Simulation summary

r2SCAN predicts that Cs$_2$CaBr$_4$ (I4/mmm) has a magnetic moment of 0.00 μB/atom.
r²SCAN+rVV10 gives Rb2PoI6 (I4/m) a magnetic moment of 0.00 μB/atom.
r2SCAN gives MgHg3In2 (P-6m2) a magnetic moment of 0.00 μB/atom.
r2SCAN predicts that Ba$_2$SiSe$_4$ (P2$_1$/m) has a magnetic moment of 0.00 μB/atom.
PBEsol gives Mn$_2$MoGa (Fm$\bar{3}$m) a magnetic moment of 0.24 μB/atom.
r²SCAN+U predicts that Ac$_2$Al$_2$VO$_7$Br (P4bm) has a magnetic moment of 0.00 μB/atom.
r²SCAN+rVV10 gives Cs2AgCuO4 (Amm2) a magnetic moment of 0.00 μB/atom.
r2SCAN predicts that GdRu$_6$P$_4$ (P$\bar{6}$m2) has a magnetic moment of 0.00 μB/atom.